Simulation summary

r2SCAN+rVV10 with HSE06 band edges predicts that ZnSnP$_{2}$(100) grown on orthorhombic perovskite BaTiO$_{3}$(100), lattice match 2 has a VBO (ZnSnP$_{2}$ relative to BaTiO$_{3}$) of 2.00 eV and a CBO (ZnSnP$_{2}$ relative to BaTiO$_{3}$) of 0.205 eV.